compound	symmetry	case	theory	result
Ca2 Cu1 La1	P4mm	neutral missing calcium atom (v_Ca) (13-fold site), 32-atom supercell	DFT-PBEsol	density of electronic states g(E) within roughly 0.4 eV on either side of the Fermi level 1.155 states/eV per atom
Mg2SiO4	P-3m1	Cu substituting for Mg (site 2 of 2), 1 in 12	PBEsol+SOC	total magnetic moment per cell 0.998 Bohr magnetons; largest local magnetic moment (spin contribution) 0.591 Bohr magnetons; magnitude of the largest atomic orbital magnetic moment 0.061 Bohr magnetons
Ag4Ga4Se7S	P1	-	DFT-HSE06	calculated energy gap 1.59 eV
F18 Ge1 Sn2 Sr3	Immm	-	DFT-r2SCAN	E_f -3.31 eV/atom